First-principles data

CoNi2Cu3 in Pmmm, (110) surface, 8.2 Å film / PBE / average nearest-neighbor distance: 2.468 Å / slab thickness between the outermost nuclei: 6.282 Å / minimum interatomic distance: 2.414 Å
CdP2Sn(11-20) slab in #160, 4.2 Å thin film / PBE / average nearest-neighbor distance: 2.478 Å / slab thickness between the outermost nuclei: 2.935 Å / minimum interatomic distance: 2.453 Å
Ba2Ge4Ni5(100) slab in #12, 16.2 Å thin film / PBEsol / average nearest-neighbor distance: 2.482 Å / slab thickness between the outermost nuclei: 14.58 Å / minimum interatomic distance: 2.264 Å
AlCu3, (111) film, around 8 angstroms thick, outermost aluminum swapped out for antimony / PBE / average nearest-neighbor distance: 2.567 Å / thickness t measured between outermost atomic centres: 7.675 Å / shortest interatomic distance between a substituted site and the remainder of the film: 2.714 Å
ordered W0.5Mo0.5Ge0.5Si1.5(010) slab in #38, 9.1 Å thin film / PBEsol / average nearest-neighbor distance: 2.535 Å / slab thickness between the outermost nuclei: 7.250 Å / minimum interatomic distance: 2.495 Å
ordered AlP0.5As0.5(11-20) slab in #160, 7.9 Å thin film / PBEsol / average nearest-neighbor distance: 2.373 Å / slab thickness between the outermost nuclei: 6.574 Å / minimum interatomic distance: 2.322 Å
BaBiClO2(100) slab in #63, 5.8 Å thin film / LDA / average nearest-neighbor distance: 2.390 Å / slab thickness between the outermost nuclei: 9.590 Å / minimum interatomic distance: 2.052 Å
rock-salt HfC in Fm-3m, (001) surface, 20.9 Å film / PBE / average nearest-neighbor distance: 2.291 Å / slab thickness between the outermost nuclei: 18.62 Å / minimum interatomic distance: 2.222 Å
Mo3ReS8 in #6, sheet, 1 ML / PBE+D3(BJ) / average nearest-neighbor distance: 2.389 Å / thickness t measured between outermost atomic centres: 3.188 Å / cell length a: 3.141 Å / lattice parameter b: 11.02 Å
orthorhombic PdSi(010) slab, 5.2 Å thin film / PBEsol / average nearest-neighbor distance: 2.386 Å / slab thickness between the outermost nuclei: 3.160 Å / minimum interatomic distance: 2.380 Å
RuAs4 in P21/c, (010) surface, 10.2 Å film / r2SCAN / average nearest-neighbor distance: 2.422 Å / slab thickness between the outermost nuclei: 9.573 Å / minimum interatomic distance: 2.351 Å
Pd4Co2Si3 in Amm2, (010) surface, 10.3 Å film / PBEsol / average nearest-neighbor distance: 2.332 Å / slab thickness between the outermost nuclei: 9.150 Å / minimum interatomic distance: 2.260 Å